Simulation summary

* tetragonal Mn6AlSi (No. 123): r2SCAN meta-GGA reflectivity (450 nm) 47 %, reflectivity (550 nm) 52 %, reflectivity (633 nm) 54 %, reflectivity (650 nm) 55 %
* Sc3ZrPt2 (Pmc21): r2SCAN meta-GGA reflectivity (450 nm) 41 %, reflectivity (550 nm) 48 %, reflectivity (633 nm) 51 %, reflectivity (650 nm) 51 %
* tetragonal La3Pt2Si2N3 (No. 139): r2SCAN meta-GGA reflectivity (450 nm) 30 %, reflectivity (550 nm) 31 %, reflectivity (633 nm) 27 %, reflectivity (650 nm) 26 %
* tetragonal Pd5Pt4Au (No. 123): r2SCAN meta-GGA reflectivity (450 nm) 67 %, reflectivity (550 nm) 72 %, reflectivity (633 nm) 76 %, reflectivity (650 nm) 76 %
* tetragonal La4In (No. 87): r2SCAN meta-GGA reflectivity (450 nm) 68 %, reflectivity (550 nm) 70 %, reflectivity (633 nm) 68 %, reflectivity (650 nm) 68 %
* tetragonal Co2CrGe (No. 123): r2SCAN meta-GGA reflectivity (450 nm) 53 %, reflectivity (550 nm) 50 %, reflectivity (633 nm) 47 %, reflectivity (650 nm) 47 %
* trigonal LaRhPdSn (No. 164): r2SCAN meta-GGA reflectivity (450 nm) 45 %, reflectivity (550 nm) 45 %, reflectivity (633 nm) 49 %, reflectivity (650 nm) 50 %
* cubic HfPdAgZn (No. 216): r2SCAN meta-GGA reflectivity (450 nm) 38 %, reflectivity (550 nm) 31 %, reflectivity (633 nm) 55 %, reflectivity (650 nm) 59 %
* orthorhombic Ti3Rh5 (No. 65): r2SCAN meta-GGA reflectivity (450 nm) 60 %, reflectivity (550 nm) 56 %, reflectivity (633 nm) 56 %, reflectivity (650 nm) 57 %
* monoclinic NiPdSe3 (No. 11): r2SCAN meta-GGA reflectivity (450 nm) 44 %, reflectivity (550 nm) 50 %, reflectivity (633 nm) 51 %, reflectivity (650 nm) 50 %
* orthorhombic Sr2AlGe (No. 38): r2SCAN meta-GGA reflectivity (450 nm) 43 %, reflectivity (550 nm) 37 %, reflectivity (633 nm) 47 %, reflectivity (650 nm) 48 %
* hexagonal ScBC (No. 194): r2SCAN meta-GGA reflectivity (450 nm) 52 %, reflectivity (550 nm) 53 %, reflectivity (633 nm) 55 %, reflectivity (650 nm) 55 %
* tetragonal LaNi2Sn2 (No. 129): r2SCAN meta-GGA reflectivity (450 nm) 40 %, reflectivity (550 nm) 43 %, reflectivity (633 nm) 48 %, reflectivity (650 nm) 48 %
* orthorhombic ScRuPdZn (No. 47): r2SCAN meta-GGA reflectivity (450 nm) 52 %, reflectivity (550 nm) 54 %, reflectivity (633 nm) 55 %, reflectivity (650 nm) 56 %
* monoclinic Mg3IrGa3 (No. 12): r2SCAN meta-GGA reflectivity (450 nm) 59 %, reflectivity (550 nm) 60 %, reflectivity (633 nm) 65 %, reflectivity (650 nm) 66 %
* hexagonal Ta2Fe3Al (No. 194): r2SCAN meta-GGA reflectivity (450 nm) 55 %, reflectivity (550 nm) 55 %, reflectivity (633 nm) 60 %, reflectivity (650 nm) 60 %